* low quartz (silicon(IV) oxide), magnesium-vacancy pair (Mg_Si–V_O), net spin 0 μB at charge 0 and 1 μB at charge -1, in a metastable form at charge -1: DD-r2SCAN (remark: one vibration describes it poorly; such values missed their lab check) Huang–Rhys S of the final charge state 0 after a vertical transition at the geometry of charge state -1 88, effective phonon frequency ħΩ for charge state 0 in the 0/-1 configuration coordinate diagram 33 meV, effective phonon frequency ħΩ for charge state -1 in the 0/-1 configuration coordinate diagram 17 meV, full width at half maximum of the emission band at 0 K for hole capture at charge -1 0.53 eV